We ran PBE0@PBE on rhombohedral ordered Na$_{0.5}$Li$_{0.5}$NbO$_3$ in R3 (at 4.5 GPa) and found that its computed smallest direct gap is 5.872 eV. When LiF in Fm-3m is calculated with HSE03, the computed smallest direct gap is 11.95 eV. Experimentally, it has a band gap of 13.6 eV (NaCl structure).